According to PBEsol+D3, a neutral H interstitial in Ga3Al5P2As6 (R3m) (48-atom cell, from the pure elements) (remark: doubtful: it includes the strain energy of another functional's geometry) has an energy of formation of 1.28 eV.